DFT results

bare (1̄11)-oriented monoclinic ZrO₂ surface, ordered monolayer of the phosphonic acid C6H2F5O3P (R-PO(OH)2 → RPO3H* + H*, R = pentafluorophenyl, H* on a surface anion), 2.25 molecules per nm², 1 per cell
functional: r2SCAN+rVV10 on rev-vdW-DF2 geometries
remark: not checked against measurements; protons moved, so the layer isn't quite the equation's product
reaction energy per molecule (from the uncoated surface and the gas, negative if favourable): -4.14 eV

bare Au(111), ordered monolayer of the amine C18H39N (R-NH2 → RNH2*, R = octadecyl), 4.58 molecules per nm², 1 per cell
functional: BEEF-vdW on rev-vdW-DF2 geometries
remark: not checked against measurements; without the herringbone reconstruction
reaction energy per molecule (from the uncoated surface and the gas, negative if favourable): -1.17 eV
work function of the uncoated surface: 5.33 eV